DFT results

## Si3Ge (P-4m2) with Cd on 6.25% of the Ge sites (7.5×10²⁰ cm⁻³), ordered alloy, periodic array of neutral dopants, at the undoped r2SCAN lattice, no spin-orbit coupling
HSE06 on r²SCAN geometries results
remark: not checked against measurements; its carriers are neither clearly free nor bound
ΔEC on doping (host-core aligned): 0.093 eV
unfolded spectral weight of the conduction band minimum: 95 %
Cd share of the CB edge: 2.7 %